rhombohedral Pb2SSe (R-3m), temperature: 900, bands: hse06, carriers: electrons, doping: 19
functional: AMSET without the carriers' screening of phonons (r2SCAN's bands fitted to HSE06's, with spin-orbit coupling)
n-type carrier mobility at 900 K computed with AMSET: 75 cm²/Vs
AMSET-calculated n-type mobility at 900 K along the axis with the second-highest mobility: 76 cm²/Vs
polar optical phonon (POP) fraction of intrinsic electron scattering at 900 K: 98 %
1/τ_POP (electrons, pure crystal, 900 K): 153.3 per ps
AMSET carrier mobility at an n-type doping level of 10¹⁹ cm⁻³ and T = 900 K: 71 cm²/Vs
σ (AMSET, ne = 10¹⁹ cm⁻³, T = 900 K): 141 S/cm

cubic LiMoO2 (F-43m)
functional: AMSET without the carriers' screening of phonons (r2SCAN's bands fitted to HSE06's, with spin-orbit coupling)
n-type carrier mobility at 900 K computed with AMSET: 1 cm²/Vs
peak n-type thermoelectric power factor S²σ at 900 K from AMSET: 6.4 μW/(cm K²)
S (AMSET, ne = 10¹⁹ cm⁻³, T = 900 K): -667 μV/K
peak dimensionless figure of merit for electron carriers at 900 K with an assumed phonon thermal conductivity κph: 0.54
AMSET-calculated n-type mobility at 900 K along the axis with the second-highest mobility: 1 cm²/Vs
1/τ_POP (electrons, pure crystal, 900 K): 296.3 per ps

Sn3SeS2 (Pnma), temperature: 900, bands: hse06, carriers: electrons, doping: 19
functional: AMSET without the carriers' screening of phonons (r2SCAN's bands fitted to HSE06's, with spin-orbit coupling)
n-type carrier mobility at 900 K computed with AMSET: 47 cm²/Vs
AMSET-calculated n-type mobility at 900 K along the axis with the second-highest mobility: 50 cm²/Vs
polar optical phonon (POP) fraction of intrinsic electron scattering at 900 K: 95 %
1/τ_POP (electrons, pure crystal, 900 K): 128.0 per ps
AMSET carrier mobility at an n-type doping level of 10¹⁹ cm⁻³ and T = 900 K: 43 cm²/Vs
σ (AMSET, ne = 10¹⁹ cm⁻³, T = 900 K): 68 S/cm

Y2GeI2 (R-3m), temperature: 900, bands: hse06, carriers: electrons, doping: 19
functional: AMSET without the carriers' screening of phonons (r2SCAN's bands fitted to HSE06's, with spin-orbit coupling)
n-type carrier mobility at 900 K computed with AMSET: 18 cm²/Vs
AMSET-calculated n-type mobility at 900 K along the axis with the second-highest mobility: 27 cm²/Vs
polar optical phonon (POP) fraction of intrinsic electron scattering at 900 K: 94 %
1/τ_POP (electrons, pure crystal, 900 K): 211.5 per ps
AMSET carrier mobility at an n-type doping level of 10¹⁹ cm⁻³ and T = 900 K: 17 cm²/Vs
σ (AMSET, ne = 10¹⁹ cm⁻³, T = 900 K): 47 S/cm

tetragonal lead(II) molybdate (PbMoO4) (I41/amd), temperature: 900, bands: hse06, carriers: electrons, doping: 19
functional: AMSET without the carriers' screening of phonons (r2SCAN's bands fitted to HSE06's, with spin-orbit coupling)
n-type carrier mobility at 900 K computed with AMSET: 1 cm²/Vs
AMSET-calculated n-type mobility at 900 K along the axis with the second-highest mobility: 0.0 cm²/Vs
polar optical phonon (POP) fraction of intrinsic electron scattering at 900 K: 99 %
1/τ_POP (electrons, pure crystal, 900 K): 1382.3 per ps
AMSET carrier mobility at an n-type doping level of 10¹⁹ cm⁻³ and T = 900 K: 1 cm²/Vs
σ (AMSET, ne = 10¹⁹ cm⁻³, T = 900 K): 2 S/cm

tetragonal AgInSiTe4 (I-4), temperature: 900, carriers: electrons, doping: 19
functional: AMSET, without screening, in r2SCAN with spin-orbit coupling
n-type carrier mobility at 900 K computed with AMSET: 18 cm²/Vs
S (AMSET, ne = 10¹⁹ cm⁻³, T = 900 K): -446 μV/K
peak n-type thermoelectric power factor S²σ at 900 K from AMSET: 15.5 μW/(cm K²)

orthorhombic HfSe4Sr2 (Pbam), temperature: 900, bands: hse06, carriers: electrons, doping: 19
functional: AMSET without the carriers' screening of phonons (r2SCAN's bands fitted to HSE06's, with spin-orbit coupling)
n-type carrier mobility at 900 K computed with AMSET: 3 cm²/Vs
AMSET-calculated n-type mobility at 900 K along the axis with the second-highest mobility: 1 cm²/Vs
polar optical phonon (POP) fraction of intrinsic electron scattering at 900 K: 98 %
1/τ_POP (electrons, pure crystal, 900 K): 827.1 per ps
AMSET carrier mobility at an n-type doping level of 10¹⁹ cm⁻³ and T = 900 K: 3 cm²/Vs
σ (AMSET, ne = 10¹⁹ cm⁻³, T = 900 K): 5 S/cm

hexagonal calcium polonide (CaPo) (P63/mmc), temperature: 900, bands: hse06, carriers: electrons, doping: 19
functional: AMSET without the carriers' screening of phonons (r2SCAN's bands fitted to HSE06's, with spin-orbit coupling)
n-type carrier mobility at 900 K computed with AMSET: 14 cm²/Vs
AMSET-calculated n-type mobility at 900 K along the axis with the second-highest mobility: 17 cm²/Vs
polar optical phonon (POP) fraction of intrinsic electron scattering at 900 K: 97 %
1/τ_POP (electrons, pure crystal, 900 K): 267.4 per ps
AMSET carrier mobility at an n-type doping level of 10¹⁹ cm⁻³ and T = 900 K: 14 cm²/Vs
σ (AMSET, ne = 10¹⁹ cm⁻³, T = 900 K): 22 S/cm

TlCuHfS3 (Pnma)
functional: AMSET without the carriers' screening of phonons (r2SCAN's bands fitted to HSE06's, with spin-orbit coupling)
n-type carrier mobility at 900 K computed with AMSET: 3 cm²/Vs
peak n-type thermoelectric power factor S²σ at 900 K from AMSET: 8.3 μW/(cm K²)
S (AMSET, ne = 10¹⁹ cm⁻³, T = 900 K): -505 μV/K
peak dimensionless figure of merit for electron carriers at 900 K with an assumed phonon thermal conductivity κph: 0.53
AMSET-calculated n-type mobility at 900 K along the axis with the second-highest mobility: 1 cm²/Vs
1/τ_POP (electrons, pure crystal, 900 K): 526.5 per ps

orthorhombic GeSSeSn (Pmc21)
functional: AMSET without the carriers' screening of phonons (r2SCAN's bands fitted to HSE06's, with spin-orbit coupling)
n-type carrier mobility at 900 K computed with AMSET: 20 cm²/Vs
peak n-type thermoelectric power factor S²σ at 900 K from AMSET: 21.2 μW/(cm K²)
S (AMSET, ne = 10¹⁹ cm⁻³, T = 900 K): -407 μV/K
peak dimensionless figure of merit for electron carriers at 900 K with an assumed phonon thermal conductivity κph: 0.85
AMSET-calculated n-type mobility at 900 K along the axis with the second-highest mobility: 21 cm²/Vs
1/τ_POP (electrons, pure crystal, 900 K): 169.3 per ps